First-principles data

When gaseous S(NMe2)2⁺ (doublet, cation of: bis(dimethylamido)sulfur) is calculated with ωB97X-D3(BJ), the length of the shortest bond between central S and ligand N is 1.597 Å, the maximum centre-to-ligand S–N distance is 1.658 Å and the N-S-N bond angle is 108 deg.